DFT results

* silicon (111) surface, initially bare with a (2×2) adatom and rest-atom structure, with 5.2 × 10¹⁴ I atoms/cm² adsorbed, reaction I(g) → I(surface), 1.53 nm² slab cell: RPBE//r²SCAN+rVV10 (remark: r2SCAN+rVV10 missed its lab check on metals; a rebuilt layer, which a real surface needn't reach) mean reaction energy (from zero up to this coverage) -2.40 eV
* h-BN (P63/mmc), B on N's site next to C on N's site, at the measured lattice, charge +1: r2SCAN (remark: such values missed their lab check) initial-state N 1s binding-energy shift from the perfect crystal (one atom 3.6 Å from the defect's centre) 1.29 eV, initial-state N 1s binding-energy shift from the perfect crystal (one atom 3.7 Å from the defect's centre) 1.50 eV